Simulation summary

- Ni3Sn-type Ti₃In, partner: Zn(0001): r²SCAN work of adhesion to Zn(0001) by r2SCAN 2.84 J/m², wetting ratio with Zn(0001) by r2SCAN 3.65
- L12 TaCo3 (Pm-3m), partner: Zn(0001): r²SCAN work of adhesion to Zn(0001) by r2SCAN 2.51 J/m², wetting ratio with Zn(0001) by r2SCAN 3.23, energy of the interface with Zn(0001) by r2SCAN 0.47 J/m²